a-InGaZnO$_{4}$ (low density, 4.75 g/cc), O atom (bonded to 1 In, 1 Ga and 1 Zn; 3.70 Å from the defect) at an O vacancy (charge 0; the missing O was bonded to 3 In; nearest metals In at 1.8 Å, In at 1.9 Å, In at 2.3 Å, Ga at 3.2 Å and Zn at 3.6 Å) by DFT-r2SCAN (remark: such values missed their lab check; a learned potential made the glass) -> ¹⁷O quadrupole coupling constant (C_Q) 3.84 MHz, asymmetry parameter η of the electric field gradient tensor 0.72
clean Cu(111) single-crystal surface, ordered monolayer of the alcohol C18H38O (R-OH → RO* + ½ H2, R = octadecyl), 5.21 molecules per nm², 2 per cell by rev-vdW-DF2 (remark: this kind of calculation missed its lab check) -> molecular layer thickness, taken as the vertical distance from the uncoated surface's top atom to the layer's top atom, H not counted 21.3 angstrom